hydrogenated amorphous silicon, with 10% H (modelled as H12Si108), reaction Si-H + H2S → Si-SH + H2 of one molecule with one Si-H bond, at one 1.5 Å bond picked as typical, with the attacked Si bonded to 1 H and 3 Si, and the leaving H to 1 Si
functional: transition-state theory on r2SCAN+rVV10
remark: not checked against measurements; a learned potential made the glass; other bonds change too; some cells of the glass have a lower form; no tunnelling or back reaction
log10 of the rate in s⁻¹, normalized per bond, at the equilibrium gas loading for 1 bar and 400 °C: -9.1
log10 of the rate in s⁻¹, normalized per bond, at the equilibrium gas loading for 1 bar and 900 °C: -2.8